Computed values

At the optB88-vdW level, Nb₂SnPb₃ (space group Fdd2) (remark: doubtful: it includes the strain energy of another functional's geometry) shows a heat of formation of 0.09 eV/atom.
According to r²SCAN+D3(BJ), Sc4RhPd2Ag (space group R-3m) (remark: doubtful: it includes the strain energy of another functional's geometry) has a heat of formation of -0.81 eV/atom.
According to rVV10, Ni2AuInSb (space group P3m1) (remark: doubtful: it includes the strain energy of another functional's geometry) has a heat of formation of -0.08 eV/atom.
According to hybrid DFT (HSE06), ordered Ga₀.₅Al₀.₅As (space group P-3m1) (remark: doubtful: it includes the strain energy of another functional's geometry) has a heat of formation of -0.15 eV/atom.
According to DFT (LDA), Hf₂Ni₄ZnAl (space group P-3m1) (remark: doubtful: it includes the strain energy of another functional's geometry) has a heat of formation of -0.59 eV/atom.
At the vdW-DF-C09 level, MgHgZn₂Se₄ (space group Cm) shows a heat of formation of -0.66 eV/atom.
According to MACE-MPA-0 (machine-learned potential), Cd₃In₂O₆ (space group R3m) has a heat of formation of -1.38 eV/atom.
At the hybrid DFT (HSE06) level, SrAu₃Sn₂ (space group C2/m) (remark: doubtful: it includes the strain energy of another functional's geometry) shows a heat of formation of -0.45 eV/atom.